Simulation summary

monoclinic hafnium oxide (space group P2₁/c, No. 14), Sr-La pair (Sr_Hf–La_Hf) / r²SCAN (remark: the host may rearrange around La_Hf–Sr_Hf(-1)) / metastable (1-/2-) charge transition level above the VBM 0.91 eV